Calculated properties

Task: estimate the r2SCAN result for the (11-20) surface of MnFeCoNi (P3m1) (slab thickness = 3.7 Å).
Answer: average DOS within approximately ±0.2 eV of the Fermi level 0.587 states/eV per atom, spin polarisation of the electronic states near the Fermi level -45.05 % and maximum spin magnetic moment on a single atom 4.150 μB

Q: What does r2SCAN give for V_Ru^0 in NbRu2Cu (P4/mmm) (32-atom simulation cell, with respect to the elemental phases)?
A: The defect formation energy is 1.5 eV.

Q: What does r2SCAN give for Ag_Pd (site 3 of 3) in La2Pd4GaAs3 (C222) (1-in-12 replacement)?
A: The lattice parameter a is 6.134 Å, the b-axis length is 6.155 Å, the cell parameter along the c axis is 10.43 Å, the mean distance between the dopant and its 5 nearest neighbours is 2.618 Å and the per-atom volume change ΔV/V_0 is 0.879 %.

Task: estimate the r2SCAN result for Na_Ta (3-fold site) in Ta3AlC2 MAX phase (1-in-24 replacement).
Answer: substitutional energy 3.1 eV

Q: What does r2SCAN give for the (110) surface of IrCo4Al5 (P4/mmm) (slab thickness = 8.1 Å)?
A: The surface formation energy is 2.4 J m⁻².

Q: What does PBEsol give for AgHgSCl (Pmma)?
A: The highest zone-center phonon frequency of the computed cell is 344.0 1/cm.

Task: estimate the r2SCAN result for Cs2MoOCl5 (I4mm).
Answer: lattice parameter a 7.258 Å and cell parameter along the c axis 10.35 Å

Task: estimate the HSE06 result for Ga_i^0 in Sc3PdGa5 (P31m) (27-site supercell).
Answer: average DOS within approximately ±0.4 eV of the Fermi level 0.271 states/eV per atom

Task: estimate the HSE06 result for ordered Al0.75Ga0.25O (C2) (remark: doubtful).
Answer: average electron effective mass 0.86 m_0

Q: What does r2SCAN give for the (101) surface of ThCr2Si2-type BaRu2As2 (I4/mmm) (slab thickness = 11.8 Å)?
A: The workfunction is 4.2 eV.

Q: What does PET-OMAD-S (machine-learned potential) give for Br_P (next to 3 Hf and 3 Zr) in ordered Hf0.25Zr0.75Sb0.5P0.5 (P3m1) (1-in-8 replacement)?
A: The substitutional energy is 2.5 eV.

Task: estimate the r2SCAN result for Pb substituting for Hf in HfO2 (Pca21) (25% Pb).
Answer: lattice parameter a 5.337 Å, b-axis length 5.079 Å, cell parameter along the c axis 5.126 Å, mean distance between the dopant and its 7 nearest neighbours 2.245 Å and per-atom volume change ΔV/V_0 4.056 %

Q: What does MGGAC give for ScTa2Ru (Immm)?
A: The calculated energy gap is 0.0 eV.

Task: estimate the r2SCAN result for the (110) surface of Ti2MoMn3 (P4/mmm) (slab thickness = 8.3 Å) (remark: doubtful).
Answer: workfunction 4.5 eV

Task: estimate the BEEF-vdW result for Re_Ta (site 3 of 3) in 4Ha-TaSe2 (1-in-12 replacement).
Answer: average DOS within approximately ±0.4 eV of the Fermi level 0.618 states/eV per atom

Task: estimate the PBEsol result for Mn2Pd4MgBi (C2/m).
Answer: average DOS within approximately ±0.4 eV of the Fermi level 0.448 states/eV per atom, spin polarisation of the electronic states near the Fermi level -12.99 % and maximum spin magnetic moment on a single atom 3.985 μB

Task: estimate the SevenNet-0 (machine-learned potential) result for Y5CS5 (C2/m).
Answer: lowest ω_opt(Γ) (< 0 if imaginary) 59.98 1/cm

Task: estimate the rev-vdW-DF2 result for a neutral Pt vacancy in YPtPdIn (P-3m1) (32-atom cell).
Answer: average DOS within approximately ±0.4 eV of the Fermi level 0.538 states/eV per atom

Task: estimate the PBEsol+SOC result for GdScSb (P4/nmm).
Answer: average DOS within approximately ±0.2 eV of the Fermi level 1.012 states/eV per atom, maximum spin magnetic moment on a single atom 6.836 μB and magnitude of the largest atomic orbital magnetic moment 0.077 μB

Task: estimate the LDA result for the (001) surface of ZrNbO4 (C2/m) (slab thickness = 19.2 Å) (remark: doubtful: a missing or small moment may come from starting with too little spin, or none).
Answer: workfunction 3.0 eV

Task: estimate the LDA result for Sr_Na in NaBC (P63/mmc) (x_Sr = 12.5%).
Answer: calculated HOMO-LUMO energy gap ΔE_HL 0.000 eV

Task: estimate the SCAN+rVV10 result for a (110) film of CrIr4 (about 8 Å thick ({210} on the underlying cubic axes), with Au for the outermost Ir).
Answer: magnetic moment 0.5 μB/atom

Q: What does r2SCAN give for Bi_Ge in Ta2GeO6 (Cc) (1-in-4 replacement)?
A: The lattice parameter a is 16.92 Å, the b-axis length is 4.862 Å, the cell parameter along the c axis is 5.558 Å, the mean distance between the dopant and its 3 nearest neighbours is 2.200 Å and the per-atom volume change ΔV/V_0 is 0.449 %.

Task: estimate the HSE06 result for a neutral Ta-on-Cr antisite in Ta3Cr (P4/mmm) (32-atom cell, Cr-rich) (remark: doubtful: it includes the strain energy of another functional's geometry).
Answer: defect formation energy -0.6 eV